First-principles data

We ran r2SCAN meta-GGA on the Σ73 (661)[1-10] symmetric tilt grain boundary in fcc Al and found that its minimum Al–Al separation is 2.58 Å. When the Σ3 (221̄)/(001) asymmetric tilt boundary about [11̄0] in CsCl-type RuAl is calculated with r2SCAN meta-GGA, the minimum Al–Al separation is 2.72 Å, the shortest Al–Ru interatomic distance is 2.47 Å and the minimum Ru–Ru separation is 2.33 Å.